Simulation summary

| Formula | Case | Functional | Remark | Transition level above valence band of 4H-SiC (0/-1) [eV] | Transition level above valence band of 4H-SiC (-1/-2) [eV] |
|---|---|---|---|---|---|
| interstitial C near the interface between nitrided SiO₂ and the polar faces of 4H-SiC | 2.2 Å into the amorphous SiO2 from interface 2, the C face, (000-1), of 4H-SiC against nitrided SiO2, bonded to 1 O + 1 Si at charge +2, bonded to 1 O + 2 Si at charge -2 | HISS | one site in one model; a metastable level in HSE06; includes a wider rearrangement of the stack; its rebonding leaves an atom further out short of a bond; the defect moves or rebonds away from this site; not converged with the cell's size; the same calculation in HSE06 missed its lab check | 3.65 | 3.62 |